First-principles data

Compound & System & Functional & Remark & Result \\
\hline
Si dangling bond with three N back-bonds and added NH₂ near the Si₃N₄ interface on the polar faces of Al₀.₂₅Ga₀.₇₅N & 1.0 Å deep in a-Si₃N₄ on N-face Al₀.₂₅Ga₀.₇₅N (0001̄), interface 2 & HSE06 & one site in one model; the site was built around H, so may be tight; a lower structure may be missing; not checked against measurements & binding energy (positive if bound) relative to a free NH2 radical (charge 0 before and after) 4.24 eV; binding energy (positive if bound) relative to a free NH2 radical (Fermi level at the VBM of Al0.25Ga0.75N) 1.01 eV; binding energy (positive if bound) relative to a free NH2 radical (Fermi level at mid-gap of Al0.25Ga0.75N) 2.87 eV; binding energy (positive if bound) relative to a free NH2 radical (Fermi level at the CBM of Al0.25Ga0.75N) 3.96 eV \\
Si dangling bond with three N back-bonds and added NH₂ near the Si₃N₄ interface on the polar faces of GaN & 1.0 Å deep in a-Si₃N₄ on N-face GaN (0001̄), interface 2 & HSE06 & one site in one model; the site was built around H, so may be tight; a lower structure may be missing; not checked against measurements & binding energy (positive if bound) relative to a free NH2 radical (charge 0 before and after) 4.25 eV; binding energy (positive if bound) relative to a free NH2 radical (Fermi level at mid-gap of GaN) 2.80 eV; binding energy (positive if bound) relative to a free NH2 radical (Fermi level at the CBM of GaN) 4.25 eV \\